1. chalcopyrite ZnSnAs2 (space group I-42d), (101) surface, ending in half a plane of As over Zn: r2SCAN+rVV10 calculated gap at face 0.37 eV
2. C12H16CaK2N12O16 (space group C2/m), antisite N on the O sublattice (N_{O}), Wyckoff position 8j (0.2, 0.15, 0.68): HSE06 transition level above valence band (+1/0) 2.03 eV, transition level below conduction band (+1/0) 4.17 eV, transition level above valence band (0/-1) 2.34 eV, transition level below conduction band (0/-1) 3.86 eV
3. Sc4Te5Se (space group C2/m), (001) surface, ending in half a plane of Te over Te and Sc: r2SCAN+rVV10 outer atoms move out from slab middle (Te) -0.13 Å
4. Li2O2 (space group C2/m), F on the O site (F_{O}): r2SCAN with HSE06 band edges (remark: further charges may be stable) zero phonon line (electron capture at charge 0) 2.30 eV, relaxation energy (electron capture at charge 0) 1.16 eV, mean phonon energy (electron capture at charge 0) 67 meV, lower bound on the Huang Rhys factor (electron capture at charge 0) 17.2, classical barrier to nonradiative capture (electron capture at charge 0) 0.28 eV, emission peak if radiative (electron capture at charge 0) 1.14 eV
5. K2Si2O5 (space group Cc), B on the Si site (B_{Si}), 4a (0.34, 0.48, 0.64): r2SCAN with HSE06 band edges unpaired electrons (charge +1) 0.00, unpaired electrons (charge 0) 1, unpaired electrons (charge -1) 0.00
6. Tb3Si2S8I (space group C2/c), (20-1) surface, ending in S over S and S: r²SCAN surface energy 0.34 J/m2
7. Cu3V2O9(O2) (space group C2/m): r²SCAN nearest neighbours (O–O) 1.20 Å, nearest neighbours (V–O) 1.65 Å, nearest neighbours (Cu–O) 1.82 Å
8. Nb3Se4 (space group P6_3/m): r²SCAN nearest neighbours (Nb–Se) 2.59 Å
9. B2 TiRh, (1 1 1) surface, terminated by a half layer of Ti over Rh: r²SCAN tensile surface stress averaged over directions 1.9 N/m
10. CsNa8B21O36 (space group I-4), Gd on the Na site (Gd_{Na}), at (x, y, z) = (0.17, 0.21, 0.26), Wyckoff 8g: r2SCAN with HSE06 band edges (remark: further charges may be stable) unpaired electrons outside 4f shells (charge +2) 0.00, unpaired electrons outside 4f shells (charge +1) 1, unpaired electrons outside 4f shells (charge 0) 0.00
11. IrP2 (space group P21/c), S on P's site, site 4e at 0.34 0.62 0.13: r2SCAN with HSE06 band edges (remark: further charges may be stable) transition level above valence band (+1/0) 1.14 eV, transition level below conduction band (+1/0) 0.03 eV
12. Ag2InAlO4 (space group P-3m1), H interstitial defect (H_{i}), at the chemical potentials of the host's decomposition phases: r2SCAN with HSE06 band edges formation energy with Fermi level in mid gap 1.32 eV
13. SrInTaO5 (space group C2/c), (1 1 0) surface, terminated by O over SrIn, O and O: r²SCAN surface energy 0.95 J/m2
14. 4H-SiC (space group P6_3mc), vacancy–Mg complex (V_{Si}–Mg_{Si}): HSE06 (remark: Mg_Si–v_Si(0) can rearrange into a lower defect; Mg_Si–v_Si can rearrange into a lower defect; another spin is within 0.1 eV) net spin moment (charge 0) 0 μB
15. Nd3Au3Bi4 (space group I-43d), (110) surface, ending in NdAu over Bi: r2SCAN+rVV10 work function 4.00 eV
16. akimotoite (MgSiO3) (space group R-3), P on Si's site, in the growth that favours it most: r2SCAN with HSE06 band edges formation energy with Fermi level at valence band top (charge +1) -2.34 eV, formation energy with Fermi level at valence band top (charge 0) 3.92 eV, formation energy with Fermi level at valence band top (charge -1) 9.65 eV